Calculations on a Ga atom (bonded to 4 O; 1.90 Å from the defect) at an O vacancy with two H 4.2 and 7.2 Å away (charge +2; as one H on metal and a hydroxyl; the missing O was bonded to 3 Ga; the metals nearest to the vacant site are Ga at 1.9 Å, Ga at 2.2 Å, Ga at 2.3 Å, Ga at 3.0 Å and Ga at 3.0 Å) in non-crystalline In-Ga oxide of metal composition In:Ga = 1:5 with HSE06 on r²SCAN geometries (remark: such values missed their lab check; a learned potential made the glass) yield a C_Q(⁷¹Ga) of 18.5 MHz.
Calculations on a Ga atom (bonded to 4 O at 1.84 to 1.88 Å) (the higher in coupling of 2 such) in amorphous In-Ga oxide (In:Ga = 1:2) (defect-free, quenched sample 8) with r²SCAN with semicore states (remark: such values missed their lab check; a learned potential made the glass) yield a C_Q(⁷¹Ga) of 7.6 MHz.
Calculations on a Ga atom (bonded to 4 O; 3.04 Å from the defect) at interstitial H (charge -1; as H on metal; nearest metals Ga at 1.6 Å, Zn at 1.9 Å, Ga at 3.0 Å, Ga at 3.3 Å and Ga at 3.6 Å) in non-crystalline Ga-Zn oxide of metal composition Ga:Zn = 2:1 with HSE06 on r²SCAN geometries (remark: such values missed their lab check; a learned potential made the glass; usually not the lowest form at this charge; includes a lasting rearrangement of the glass) yield a C_Q(⁷¹Ga) of -13.2 MHz.
Calculations on a Ga atom (bonded to 5 O at 1.85 to 2.01 Å) in Ga₂O₃ in the amorphous phase (defect-free, melt-quenched sample 6) with r²SCAN with semicore states (remark: such values missed their lab check; a learned potential made the glass) yield a C_Q(⁷¹Ga) of -19.3 MHz.
Calculations on a Ga atom (bonded to 4 O; 2.93 Å from the defect) at an O vacancy (charge 0; the missing O was bonded to 3 Ga; nearest metals Ga at 1.5 Å, Ga at 1.7 Å, Ga at 2.9 Å, Ga at 3.0 Å and Zn at 3.5 Å) in amorphous Ga-Zn oxide (Ga:Zn = 5:1) with LAK on r²SCAN geometries (remark: such values missed their lab check; a learned potential made the glass) yield a C_Q(⁷¹Ga) of 9.0 MHz.
Calculations on a Ga atom (bonded to 4 O; to 5 O without the defect; 1.97 Å from the defect) at an O vacancy (charge +2; the missing O was bonded to 2 Ga and 1 Zn; nearest metals Ga at 1.6 Å, Ga at 2.0 Å, Zn at 2.0 Å, Zn at 3.0 Å and Zn at 3.4 Å) in non-crystalline Ga-Zn oxide of metal composition Ga:Zn = 1:1 with LAK on r²SCAN geometries (remark: such values missed their lab check; a learned potential made the glass; includes a lasting rearrangement of the glass) yield a C_Q(⁷¹Ga) of -13.0 MHz.